Computed values

[DFT (r2SCAN)] Zr2BS (space group P6_3/mmc): mean atoms-in-molecules (AIM) charge on Zr = 1.74 e, mean atoms-in-molecules (AIM) charge on B = -2.10 e, mean atoms-in-molecules (AIM) charge on S = -1.39 e
[r2SCAN+rVV10] Sr3LaSb3 (space group Cc): mean atoms-in-molecules (AIM) charge on Sr = 1.37 e, mean atoms-in-molecules (AIM) charge on La = 1.55 e, mean atoms-in-molecules (AIM) charge on Sb = -1.89 e
[r2SCAN+rVV10] Na2Ir(OH)6 (space group P-1): mean atoms-in-molecules (AIM) charge on Na = 0.88 e, mean atoms-in-molecules (AIM) charge on Ir = 1.81 e, mean atoms-in-molecules (AIM) charge on O = -1.16 e, mean atoms-in-molecules (AIM) charge on H = 0.57 e
[r2SCAN+rVV10] Cs2HgO2 (space group I4/mmm): mean atoms-in-molecules (AIM) charge on Cs = 0.82 e, mean atoms-in-molecules (AIM) charge on Hg = 0.65 e, mean atoms-in-molecules (AIM) charge on O = -1.15 e
[r2SCAN+U] BiFeO4 (space group I4_1md): mean atoms-in-molecules (AIM) charge on Bi = 2.64 e, mean atoms-in-molecules (AIM) charge on Fe = 1.98 e, mean atoms-in-molecules (AIM) charge on O = -1.16 e
[DFT (r2SCAN)] ScRh5 (space group Cmmm): mean atoms-in-molecules (AIM) charge on Sc = 1.60 e, mean atoms-in-molecules (AIM) charge on Rh = -0.32 e
[DFT (r2SCAN)] NiPd3Sb2 (space group Ibam): mean atoms-in-molecules (AIM) charge on Ni = 0.01 e, mean atoms-in-molecules (AIM) charge on Pd = -0.28 e, mean atoms-in-molecules (AIM) charge on Sb = 0.41 e
[DFT (r2SCAN)] La6MgSi2 (space group Immm): mean atoms-in-molecules (AIM) charge on La = 0.74 e, mean atoms-in-molecules (AIM) charge on Mg = -0.92 e, mean atoms-in-molecules (AIM) charge on Si = -1.76 e